{"formula": "4H-SiC", "sg": "P63mc", "case": "vacancy of C next to a vacancy of Si, on the hexagonal site of Si and the quasi-cubic site of C, net spin 1 μB at charge +1 and 2 μB at charge 0", "xc": "r²SCAN", "remark": "the spin is unsure; may be a broken-symmetry spin state; such values missed their lab check", "emission width at 0 K (electron capture at charge +1) [eV]": 0.33}